Calculated properties

| Formula | Symmetry | Functional | ΔE$_{f}$ [eV/atom] |
|---|---|---|---|
| Mg$_{2}$WPd$_{9}$ | P4/mmm, #123 | r2SCAN | -0.34 |